Simulation summary

When Co₇₁B₂₄Mo₅ amorphous alloy is calculated with r2SCAN meta-GGA (remark: a learned potential made the glass), the isochoric specific heat capacity from harmonic phonons at 500 K is 0.475 kJ/(kg K) and the isochoric specific heat capacity from harmonic phonons at 600 K is 0.484 kJ/(kg K).